Q: What does DFT-PBEsol give for LiBiSSe (R3m)?
A: The hole effective mass (harmonic mean over directions) is 0.980 m_e, the polycrystalline shear modulus in the Voigt-Reuss-Hill approximation is 25.61 GPa, the aggregate Young's modulus Y (VRH) is 64.32 GPa, the elastic constant C$_{11}$ is 89.73 GPa and the elastic constant C$_{12}$ is 29.71 GPa.

Task: estimate the DFT (LDA) result for aluminum vanadate (Cmcm).
Answer: transverse wave speed c$_T$ in a polycrystalline solid 4.402 km s⁻¹ and elastic-constant Debye temperature T$_D$ 664.6 K

Task: estimate the AM05 result for ScAgTe$_2$ (P$\bar{4}$2$_1$m).
Answer: atomic volume 25.6 A^3/atom

Q: What does DFT-PBEsol give for CaCu$_2$P$_4$ (I4/mmm)?
A: The bulk modulus is 92 GPa.